* Zr3Te8O22 (P-1, #2): HSE calculated lowest direct bandgap 3.03 eV, calculated band gap with SOC 2.85 eV
* Rb2AcF5 (Cmcm): PBE0 volume per atom 20.3 Å3/atom
* Na7TlCl8 (P4/mmm, #123): HSE calculated band gap with SOC 3.76 eV
* Ba2Ti5O7N2 (Fmm2): r²SCAN compression modulus 158 GPa
* ScAlO3 perovskite (Pnma, #62): r²SCAN0 (remark: without LO-TO splitting) highest optical phonon frequency at Γ 753 cm⁻¹
* RbPb2I4Br (I4/mcm), (001) surface, against: water: band alignment in G0W0 (on r²SCAN's bands) (remark: about 0.9 eV less on a face of like energy; the crystal distorts in a learned potential) conduction-band margin for H₂ generation at pH 7 from one-shot GW 1.45 eV
* HfPd3 (P63/mmc): r²SCAN heat of formation -0.85 eV/atom
* Ca3ZnO4 (I-43m), ion: Cu, by: interstitial, directions: 1: r²SCAN (on a learned potential's structures, which DFT didn't relax again where its forces were small, with any size correction from that potential's own relaxations) (remark: here with no correction for the supercell's size) Em (Cu_i, lowest-barrier path) 3.27 eV
* GdRu2Si (Cmcm, #63), (110)-oriented surface: r²SCAN WF 3.51 eV
* CaGeF6 (R-3, #148): r²SCAN ρ_calc 3.31 g/cc, energy relative to competing phases -39 meV atom⁻¹, cohesive energy 4.68 eV/atom
* K4MgO3 (P21, #4): r²SCAN+rVV10 calculated band gap 2.97 eV
* K6MgSi8 (Pa-3, #205): HSE net magnetization 0.00 μ_B/atom